rev-vdW-DF2 run on hydroxylated (101) face of α-cristobalite SiO2 with 4.9 OH nm⁻² present as single silanols, band of the Si-Cl stretch of Cl bonded to Si (one mode per cell) at the reacting site after the step O-SiMe3* + SiH2Cl2 → O-SiH2Cl* + SiMe3Cl (earlier: SiMe3(NMe2) binds at O-H and loses NMe2 as HNMe2), 1.6 nm² surface cell (remark: not checked against measurements; the product may have lower forms) finished: per-cell infrared absorption intensity for light polarized normal to the surface = 4.3 km/mol